Simulation summary

We ran DFT (r2SCAN) on MgZrRh (Pnma) and found that its cell length a is 5.619 Å, its b-axis length is 4.729 Å and its c-axis length is 8.201 Å.